zircon-type ZrSiO$_4$, Cl substitutional on O, in the growth that favours it most, with chemical potentials relative to the elements of -2.02 eV for Cl and -4.53 eV for O; r²SCAN with HSE06 band edges (remark: not converged with the cell's size; not checked against measurements); charge-state +1 formation energy (E$_F$ at the VB maximum) -1.17 eV; charge-state 0 formation energy (E$_F$ at the VB maximum) 4.13 eV; charge-state -1 formation energy (E$_F$ at the VB maximum) 8.84 eV; defect formation energy with E$_F$ halfway between the VBM and CBM 2.06 eV
IGZO (R3m), F substitutional on O, on the 3a site with 1 Ga + 3 Zn neighbours at a mean 1.98 Å, in the growth that favours it most, with chemical potentials relative to the elements of -3.83 eV for F and -3.07 eV for O; r²SCAN with HSE06 band edges (remark: not checked against measurements); charge-state +1 formation energy (E$_F$ at the VB maximum) -2.79 eV; defect formation energy with E$_F$ halfway between the VBM and CBM -1.27 eV
rhombohedral aluminium trifluoride, interstitial N, with the pure elements as reservoirs; HSE06 hybrid DFT (remark: a lower state may be missing; the guest may have taken a host atom's site; not checked against measurements); charge-state +3 formation energy (E$_F$ at the VB maximum) -1.26 eV; charge-state -3 formation energy (E$_F$ at the VB maximum) 29.96 eV
cristobalite-like germanium(IV) selenide (I$\bar{4}$2d), Ta substitutional on Ge, in the growth that favours it most, with chemical potentials relative to the elements of -1.97 eV for Ta and -0.06 eV for Ge; r²SCAN+rVV10 with HSE06 band edges (remark: not checked against measurements); charge-state +1 formation energy (E$_F$ at the VB maximum) 0.45 eV; charge-state 0 formation energy (E$_F$ at the VB maximum) 1.54 eV; charge-state -1 formation energy (E$_F$ at the VB maximum) 3.13 eV; charge-state -2 formation energy (E$_F$ at the VB maximum) 4.95 eV; charge-state -3 formation energy (E$_F$ at the VB maximum) 7.49 eV; defect formation energy with E$_F$ halfway between the VBM and CBM 1.54 eV
sinoite (disilicon dinitride oxide), As substitutional on O, in the growth that favours it most, with chemical potentials relative to the elements of 0 eV for As and -4.5 eV for O; r²SCAN with HSE06 band edges (remark: not converged with the cell's size; not checked against measurements); charge-state +1 formation energy (E$_F$ at the VB maximum) 1.41 eV; charge-state 0 formation energy (E$_F$ at the VB maximum) 2.83 eV; charge-state -1 formation energy (E$_F$ at the VB maximum) 6.08 eV; defect formation energy with E$_F$ halfway between the VBM and CBM 2.78 eV
hafnium(IV) oxide (Pca2$_1$), Pd substitutional on Hf, in the growth that favours it most, with chemical potentials relative to the elements of -0.08 eV for Pd and -9.15 eV for Hf; r²SCAN with HSE06 band edges (remark: not checked against measurements); charge-state +2 formation energy (E$_F$ at the VB maximum) 1.12 eV; charge-state +1 formation energy (E$_F$ at the VB maximum) 1.30 eV; charge-state 0 formation energy (E$_F$ at the VB maximum) 2.11 eV; charge-state -1 formation energy (E$_F$ at the VB maximum) 4.22 eV; charge-state -2 formation energy (E$_F$ at the VB maximum) 7.12 eV; charge-state -3 formation energy (E$_F$ at the VB maximum) 11.03 eV
ordered Ga$_{0.125}$Al$_{0.875}$N (Cm), Zr substitutional on Ga, an ordered alloy, in the growth that favours it most, with chemical potentials relative to the elements of -2.88 eV for Zr and -0.27 eV for Ga; r²SCAN with HSE06 band edges (remark: not checked against measurements); charge-state +1 formation energy (E$_F$ at the VB maximum) -1.12 eV; charge-state -1 formation energy (E$_F$ at the VB maximum) 8.79 eV; defect formation energy with E$_F$ halfway between the VBM and CBM 1.49 eV
B4 zinc monoxide, Si substitutional on O, in the growth that favours it most, with chemical potentials relative to the elements of -2.73 eV for Si and -3.28 eV for O; r²SCAN with HSE06 band edges + a hydrogenic model with r²SCAN's band mass (remark: not checked against measurements); charge-state +1 formation energy (E$_F$ at the VB maximum) 3.49 eV; charge-state 0 formation energy (E$_F$ at the VB maximum) 6.00 eV
zinc-blende gallium monoarsenide, interstitial Mo, in the growth that favours it most, with chemical potentials relative to the elements of -0.13 eV for Mo; r²SCAN with HSE06 band edges (remark: a lower state may be missing; not checked against measurements); charge-state +2 formation energy (E$_F$ at the VB maximum) 2.80 eV; charge-state +1 formation energy (E$_F$ at the VB maximum) 3.13 eV; charge-state 0 formation energy (E$_F$ at the VB maximum) 3.89 eV; defect formation energy with E$_F$ halfway between the VBM and CBM 3.81 eV
C-type scandium sesquioxide, interstitial Cr, in the growth that favours it most, with chemical potentials relative to the elements of 0 eV for Cr; r²SCAN with HSE06 band edges (remark: a lower state may be missing; the defect may not keep this charge in a larger cell; an unsure finite-size correction; not checked against measurements); charge-state +6 formation energy (E$_F$ at the VB maximum) -7.15 eV
ordered Hf$_{0.5}$Zr$_{0.5}$O$_2$ (P$\bar{1}$), H substitutional on O, an ordered alloy, on the 2i site with 1 Hf + 2 Zr + 1 O neighbours at a mean 2.20 Å, in the growth that favours it most, with chemical potentials relative to the elements of -0.71 eV for H and -5.38 eV for O; r²SCAN with HSE06 band edges + a polaron self-interaction correction (remark: not checked against measurements); charge-state 0 formation energy (E$_F$ at the VB maximum) 1.25 eV
3C-carborundum (F$\bar{4}$3m), interstitial W, in the growth that favours it most, with chemical potentials relative to the elements of -0.15 eV for W; r²SCAN with HSE06 band edges (remark: a lower state may be missing; not checked against measurements); charge-state +2 formation energy (E$_F$ at the VB maximum) 7.96 eV; charge-state +1 formation energy (E$_F$ at the VB maximum) 9.10 eV; charge-state 0 formation energy (E$_F$ at the VB maximum) 11.04 eV; charge-state -1 formation energy (E$_F$ at the VB maximum) 13.72 eV; defect formation energy with E$_F$ halfway between the VBM and CBM 10.19 eV
monoclinic gallium sesquioxide, Sn substitutional on Ga, on the 4i site with 6 O neighbours at a mean 2.00 Å, in the growth that favours it most, with chemical potentials relative to the elements of 0 eV for Sn and -1.01 eV for Ga; r²SCAN with HSE06 band edges (remark: not checked against measurements); charge-state +1 formation energy (E$_F$ at the VB maximum) -2.94 eV; defect formation energy with E$_F$ halfway between the VBM and CBM -0.85 eV
wurtzite gallium mononitride (P6$_3$mc), In substitutional on Ga, in the growth that favours it most, with chemical potentials relative to the elements of 0 eV for In and -0.27 eV for Ga; r²SCAN with HSE06 band edges (remark: not checked against measurements); charge-state 0 formation energy (E$_F$ at the VB maximum) 1.25 eV; defect formation energy with E$_F$ halfway between the VBM and CBM 1.25 eV
rhombohedral germanium(II) telluride, interstitial Cl, in the growth that favours it most, with chemical potentials relative to the elements of -1.42 eV for Cl; r²SCAN+rVV10 with HSE06 band edges (remark: a lower state may be missing; not checked against measurements); charge-state +1 formation energy (E$_F$ at the VB maximum) 2.25 eV
2H-molybdenum(IV) selenide (P6$_3$/mmc), Ge substitutional on Se, in the growth that favours it most, with chemical potentials relative to the elements of 0 eV for Ge and -0.86 eV for Se; r²SCAN+rVV10 with HSE06 band edges (remark: not checked against measurements); charge-state -1 formation energy (E$_F$ at the VB maximum) 2.51 eV; charge-state -2 formation energy (E$_F$ at the VB maximum) 3.57 eV; defect formation energy with E$_F$ halfway between the VBM and CBM 1.81 eV
C (Fd-3m), interstitial Mg, in the growth that favours it most, with chemical potentials relative to the elements of -0.03 eV for Mg; r²SCAN with HSE06 band edges (remark: a lower state may be missing; an unsure finite-size correction; not checked against measurements); charge-state +2 formation energy (E$_F$ at the VB maximum) 12.70 eV
zinc-blende BP (F-43m), In on B's site, in the growth that favours it most, with chemical potentials relative to the elements of -0.05 eV for In and -0.26 eV for B; r²SCAN with HSE06 band edges (remark: not converged with the cell's size; the defect may not keep this charge in a larger cell; not checked against measurements); charge-state +2 formation energy (E$_F$ at the VB maximum) 4.91 eV
magnesium monoxide (Fm$\bar{3}$m), vanadium substitutional on Mg, in the growth that favours it most, with chemical potentials relative to the elements of -0.08 eV for V and -1.49 eV for Mg; r²SCAN with HSE06 band edges (remark: not checked against measurements); charge-state +2 formation energy (E$_F$ at the VB maximum) -5.69 eV; charge-state +1 formation energy (E$_F$ at the VB maximum) -3.60 eV; charge-state 0 formation energy (E$_F$ at the VB maximum) 0.16 eV; defect formation energy with E$_F$ halfway between the VBM and CBM -0.33 eV
ordered In$_{0.75}$Al$_{0.25}$As (P$\bar{4}$3m), B substitutional on As, an ordered alloy, in the growth that favours it most, with chemical potentials relative to the elements of -0.12 eV for B and -0.72 eV for As; r²SCAN+rVV10 with HSE06 band edges (remark: not converged with the cell's size; not checked against measurements); charge-state 0 formation energy (E$_F$ at the VB maximum) 3.39 eV
rhombohedral moly disulfide, Ga substitutional on Mo, in the growth that favours it most, with chemical potentials relative to the elements of -2.04 eV for Ga and -2.97 eV for Mo; r²SCAN+rVV10 with HSE06 band edges (remark: an unsure finite-size correction; not checked against measurements); charge-state -3 formation energy (E$_F$ at the VB maximum) 6.46 eV
ferroelectric lithium metatantalate, Ru substitutional on Li, with the pure elements as reservoirs; HSE06 hybrid DFT (remark: a hybrid suits this metal reservoir poorly; not checked against measurements); charge-state -1 formation energy (E$_F$ at the VB maximum) 10.09 eV
zinc-blende indium monoantimonide (F$\bar{4}$3m), Hf substitutional on In, in the growth that favours it most, with chemical potentials relative to the elements of -0.89 eV for Hf and 0 eV for In; r²SCAN+rVV10 with HSE06 band edges + a hydrogenic model with r²SCAN's band mass (remark: an unsure finite-size correction; not checked against measurements); charge-state 0 formation energy (E$_F$ at the VB maximum) 1.74 eV
orthorhombic diantimony triselenide (Pnma), Ga substitutional on Sb, on the 4c site with 5 Se neighbours at a mean 2.84 Å, with the pure elements as reservoirs; HSE06 hybrid DFT (remark: a lower state may be missing; not checked against measurements); charge-state -2 formation energy (E$_F$ at the VB maximum) 2.08 eV